- B impurity at the hcp Ru (11-24)[1-100] symmetric tilt GB, solute coverage 1.55 atoms/nm²: DFT-r2SCAN (remark: this method missed its lab check) segregation energy from its most stable site in bulk Ru (negative if bound) (most stable site) -2.31 eV
- amorphous SiO2 surface with an OH density of 4.1 nm⁻², reaction O-H* + HfCl4 → O-HfCl3* + HCl at a full inhibitor layer of 2,2,6,6-tetramethyl-3,5-heptanedione (enol) (bound by Hthd + OH* → C11H19O2* + H2O; 1.4 per nm²), 1.45 nm² supercell, gas pressure 10 Pa: transition-state theory on HSE06-D3(BJ)//r2SCAN+rVV10 (remark: not checked against measurements; a higher saddle may lie on the way; an unconfirmed saddle; one patch of a glass that a learned potential made; the reference layer relaxed to a lower form; the slab has a lower form; with estimated vibrations) Arrhenius activation energy of the reaction from the adsorbed state (250 °C) 0.68 eV, log10 of the rate constant of the reaction from the adsorbed state in s⁻¹ (250 °C) 6.5, log10 of the reverse rate constant in s⁻¹ (250 °C) 10.6, log10 of the reaction probability per collision (250 °C) -1.4
- rock-salt MgO, vacancy on O's site, neutral charge state: r2SCAN + T-matrix and Boltzmann transport (remark: this method missed its lab check; the change in the bonds probably reaches beyond the atoms calculated; a lower structure may have been missed; this charge state may not be the stable one) lattice thermal conductivity at 300 K (1e17 defects/cm³) 53.8 W/(m K), lattice thermal conductivity at 300 K (1e18 defects/cm³) 53.7 W/(m K), lattice thermal conductivity at 300 K (1e19 defects/cm³) 53.4 W/(m K), lattice thermal conductivity at 300 K (1e20 defects/cm³) 50.0 W/(m K), lattice thermal conductivity at 300 K (1e21 defects/cm³) 34.8 W/(m K)
- amorphous indium-zinc oxide (1:3 In:Zn), Zn atom (bonded to 5 O at 2.00 to 2.17 Å), quenched sample no. 3, free of defects: HSE06 on r2SCAN geometries (remark: such values missed their lab check; a learned potential made the glass) quadrupole coupling C_Q of ⁶⁷Zn -4.0 MHz
- the aqueous cleavage of the Si-N bond of Si(NH2)3-NHSiH3 (a cluster model of silicon nitride) by OH⁻, 3 further explicit waters, etchant at 1 mol/L, associative path: ωB97M-V/SMD//B3LYP-D4 (remark: this method missed its lab check; ωB97M-V's Si-N barriers are far below those from measured etch rates) Gibbs energy barrier at 25 °C (largest rise from the reactants or any minimum reached first) 66.9 kJ/mol, log10 of the Eyring rate per bond in s⁻¹ (25 °C, 1 mol/L of etchant) 1.1, log10 of the second-order Eyring rate constant per bond in L mol⁻¹ s⁻¹ (25 °C, dilute limit) 1.1
- SiClCH3* → CH3* + SiCl* step on the Si-terminated IrSi(011) surface, indexed with b < a < c: optB88-vdW//rev-vdW-DF2 (remark: the same calculation in rev-vdW-DF2 missed its lab check) activation barrier from the adsorbed reactant 1.01 eV
- the reaction CH3C(N)CH2O* → CH3C(N)CHO* + H* on Cu(111): r2SCAN+rVV10//rev-vdW-DF2 (remark: the same calculation in rev-vdW-DF2 missed its lab check) activation barrier from the adsorbed reactant 0.97 eV
- CHOH adsorbed on Pt(111): rev-vdW-DF2 net Bader charge on the adsorbate 0.10 e, work function change on adsorption (one adsorbate per 1.29 nm²) -0.16 eV, highest harmonic wavenumber of the adsorbate 3227 cm-1